Calculated properties

| compound | symmetry | system | method | volume [Å³ per atom] |
|---|---|---|---|---|
| YScO4 | Cm, #8 | at 6 GPa | r²SCAN | 11 |
| TiZrPtSe6 | P312, #149 | - | optB88-vdW | 24 |
| In2SnBi2 | C2/m, #12 | -0.5% biaxial strain in the (100) plane | r²SCAN | 30 |
| Pb3MgSe2Te2 | R3m, #160 | +1% biaxial strain in the (10-10) plane | PBEsol | 29 |